In2AlGaTe4 (C2) / PBEsol / mean Te-site bond distance (CN = 2) 2.646 Å
As4Te5 (P21/m) / rVV10 / mean Te-site bond distance (CN = 2) 2.691 Å